Compound & Method & Result \\
\hline
H/Ge$_{5}$Si$_{1}$/H stack (1% compressive strain, 5E12 holes/cm²) & VASP (PBE, rigid bands) & Stark shift of the band gap -7 meV; gate bias (V$_{G}$) 0.112 V; capacitance equivalent thickness 1.92 nm \\
F|Ge3|Br at −0.7% strain with 8×10¹² holes per cm² & r2SCAN & Stark shift of the band gap -37 meV \\
H–Si$_{5}$–H (strain ε = +3%, hole density p$_{s}$ = 2.4×10¹³ cm⁻²) & r2SCAN & Stark shift of the band gap -59 meV; gate bias (V$_{G}$) -2.44 V; capacitance equivalent thickness 1.76 nm \\
H|Si2|Cl at −1% strain with 15×10¹² holes per cm² & VASP (PBE, rigid bands) & Stark shift of the band gap -29 meV; gate bias (V$_{G}$) -1.19 V; capacitance equivalent thickness 1.69 nm \\